First-principles data

At the HSE06+D3(BJ) level, VCdI4 (C2/m) (remark: doubtful: it includes the strain energy of another functional's geometry) shows an E_form of -1.2 eV per atom.
According to r²SCAN, PbAl2O4 (P21/m) has a harmonic mean of the directional hole effective masses of 0.751 m₀.
At the rVV10 level, Mn2CoGe (P4/mmm) shows a volume per atom of 12 Å³ per atom.
At the mBJ level, CuGaO2 (Pna21) (-2.4% uniaxial strain along [001]) shows a median optical transition energy of 6.306 eV.
According to PET-OMat-S (machine-learned potential), beta-Nb2C (P-31m) (+2.25% shear strain between [11-20] and [1-100]) has an E_strain of 1.808 meV per atom and a shearing stress of 1.953 GPa.
According to GFN1-xTB (tight binding), NbPt3S8 (P-3m1) (+3.6% biaxial strain in the (0001) plane, other dimensions held) (remark: doubtful: it relaxed to a cell whose proportions differ from the given one's by over 8%) has a calculated E_g of 0.0 eV.
According to GGA-PBEsol, AlGeTaO6 (P42nm) has a volume per atom of 10 Å³ per atom.
According to r²SCAN, ordered Hf0.25Ti0.75O2 (P2) has a density ρ of 5.810 g/cc, an average nearest-neighbor distance of 1.901 Å, a lattice parameter a of 4.640 Å, a lattice constant b of 5.566 Å, a c lattice constant of 4.982 Å and an interaxial angle β in the conventional cell of 90.85 °.
At the GGA-PBEsol level, Cd3Hg2ZnS6 (P3m1) (remark: without LO-TO splitting) shows an ω_max(Γ) of 321 cm⁻¹.
According to HISS, HfTiIr2Co2Ga2 (P-4m2) has a magnetic moment of 0.2 Bohr magnetons per atom.
At the mBJ level, Pb4SSe2Te (F222) shows a lowest photon energy hν with α ≥ 10 μm⁻¹ of 1.828 eV, an optical reflectance for 589 nm light of 49.98 %, a real refractive index (589 nm) of 5.516, a real refractive index (193 nm) of 0.852 and an absorption index k at 193 nm of 1.300.
At the PBEsol+DMFT level, NbMoW5 (Cm) shows a maximum dynamically screened moment of a d shell in the paramagnetic state of 0.057 μB, a largest equal-time local magnetic moment of any d shell of 1.716 μB and an effective mass enhancement of 1.024.
At the GGA-PBEsol level, CrGa2As2 (Ibam) shows a volume per atom of 17 Å³ per atom.
At the MACE-MPA-0 (machine-learned potential) level, In8Ga2AsPSb8 (C222) shows a volume per atom of 33 Å³ per atom.
At the GGA-PBEsol level, AuAlS2 (P42/m) (remark: doubtful: it relaxed to a cell whose proportions differ from the given one's by over 8%) shows a harmonic mean of the directional hole effective masses of 0.735 m₀, a modulus of rigidity (Hill average) of 7.91 GPa, a Young's modulus E in the Hill approximation of 19.73 GPa, an elastic stiffness coefficient c11 of 15.84 GPa and an elastic stiffness coefficient c12 of 3.78 GPa.
According to HSE, a sheet of Sn4Se3Te (+1.5% biaxial strain in its plane) has an electron band mass of 0.17 m₀.